r2SCAN meta-GGA gives Y-for-Ti substitution at the C49-TiSi2(021)//Si(110) interface (0.6·10¹⁴ at./cm²) (remark: an idealized interface; this method failed its lab check) a ΔΦ_Bn (doped − undoped) of -0.01 eV.